With HSE06-D3(BJ)//r2SCAN+rVV10, we obtain for the reaction [C4H9O3P]H* + MoF6 → [C4H9O3P]MoF5* + HF at a full inhibitor layer of butylphosphonic acid (bound by BuPO3H2 + OH* → PC4H10O3* + H2O; 5.4 per nm²), less one molecule per cell, on amorphous Al2O3 film surface with an areal OH density of 7.2/nm² (1.11 nm² cell) (remark: not checked against measurements; from a constrained structure, not a true saddle; one patch of a glass that a learned potential made; the reference layer relaxed to a lower form; the slab has a lower form) a transition-state energy (relative to the separated reactants) of -0.06 eV and an activation barrier (from the adsorbed state) of 0.84 eV.
With r2SCAN + Landauer transport, we obtain for Cu on the Ni site at the Σ3 (111)[1-10] symmetric tilt grain boundary of CsCl-type NiAl (3.52 solute atoms per nm²) (remark: this method missed its lab check on pure metals' clean boundaries; may not be converged) a specific resistance added to the clean boundary's of 0.037 fΩ m², a specific resistance of 0.737 fΩ m², a mean electron reflection probability of 44.3 % and a Landauer conductance per area of 0.6014 ×10¹⁵ S/m².
With r2SCAN-D4//ωB97X-D3(BJ), we obtain for the gas-phase ion-pair formation e⁻ + AcOnBu → CH3C(O)OCH2⁻ + nPr⁺ (rearranged) + e⁻ (parent molecule: butyl acetate) (remark: not checked against measurements) a thermochemical threshold energy at 0 K of 10.23 eV.
Calculations on cleavage on the (110) plane of MgF2 (space group P42/mnm) (rutile-type structure, cut between atomic planes 0.69 Å apart, with F outermost on both sides) with r2SCAN yield a rigid separation energy (at a rigid opening of 1.05 Å) of 1.238 J/m², a rigid separation energy (at a rigid opening of 1.4 Å) of 1.495 J/m², a rigid separation energy (at a rigid opening of 1.9 Å) of 1.714 J/m², a rigid separation energy (at a rigid opening of 2.6 Å) of 1.862 J/m², a rigid separation energy (at a rigid opening of 3.6 Å) of 1.944 J/m² and a rigid separation energy (rigidly separated, far apart) of 1.992 J/m².
With r2SCAN+rVV10, we obtain for a substrate-free cubic CeO2 film (Fm-3m fluorite phase, (110) orientation, 8 cation layers) (with 2 × (O replaced by NH) on each face per 42 Å² cell) (remark: not checked against measurements; sensitive to the arrangement of H; the k-mesh can miss a band edge) an electron affinity (from the bulk band edge, mean of both faces) of 3.33 eV.
Calculations on diffusion of interstitial fluorine in Ir (space group Fm-3m, #225) with r2SCAN+rVV10 on rescaled r2SCAN geometries (remark: not checked against measurements) yield a migration barrier for diffusion in three dimensions (without zero-point energy) of 1.57 eV and a migration barrier for diffusion in three dimensions (with zero-point energy from r2SCAN) of 1.54 eV.
Calculations on the gas-phase ligand exchange WF6 + SiH2Cl2 → WClF5 + SiH2ClF with ωB97M-V//ωB97X-D3(BJ) (remark: not checked against measurements) yield a reaction enthalpy at 298 K of -1.9 kJ/mol, a Gibbs energy of reaction at 100 °C and 1 bar of -9.0 kJ/mol, a Gibbs energy of reaction at 200 °C and 1 bar of -10.8 kJ/mol, a Gibbs energy of reaction at 300 °C and 1 bar of -12.6 kJ/mol and a Gibbs energy of reaction at 400 °C and 1 bar of -14.4 kJ/mol.
Calculations on gaseous Rh(OMe)⁻ (anion of: methoxorhodium) with ωB97M-V//ωB97X-D3(BJ) (remark: a ground state's spin is unsure; spin-contaminated) yield a ground-state spin multiplicity of 2.